ScTiCo2 (P4/mmm, No. 123) / PBEsol / lowest optical phonon at the zone centre (negative if imaginary): 147.5 cm⁻¹
W2VReS8 (Pmm2, No. 25), neutral native sulfur interstitial, 24-atom host supercell / HSE12 (remark: doubtful: the cells may differ in a second way, such as a distortion that only some of them made, so their differences needn't come from the stated change) / calculated widest gap near the Fermi level: 0.507 eV / calculated gap between filled and empty levels: 0.507 eV
Ca4Ag2ZnGa (R-3m), (11-20) surface, 5.1 Å film / r2SCAN / surface energy: 0.68 J/m2
hexagonal strontium nickelate (P63/mmc, No. 194) / r2SCAN (remark: doubtful: the cell is unstable against strain in DFT) / elastic constant C11: 192.4 GPa / elastic constant C12: 63.42 GPa / elastic constant C13: 40.74 GPa / elastic constant C33: 290.1 GPa / elastic constant C44: -15.14 GPa
MgTiF6 (magnesium hexafluorotitanate) (R-3, No. 148), bismuth-for-magnesium substitution, sublattice concentration 1/4 / LDA / net spin moment of the cell: 1 μB / largest spin moment on one atom: 0.266 μB
Sc2FePt(110) surface (P4/mmm, No. 123), film thickness 11.2 Å / HSE06 (remark: doubtful: it includes the strain energy of another functional's geometry) / surface energy: 0.78 J/m2
Ca3Pd2Au7(100) surface (C2/m, No. 12), film thickness 13.5 Å / MS0 / density of states within about 0.2 eV of the Fermi level: 0.384 states/eV per atom
WMoO6 (Pm), sheet, 1 layer / r2SCAN+rVV10 / mean distance to the nearest neighbour: 1.776 Å / height between the outermost atoms: 6.336 Å / lattice constant a: 3.704 Å / lattice constant b: 3.811 Å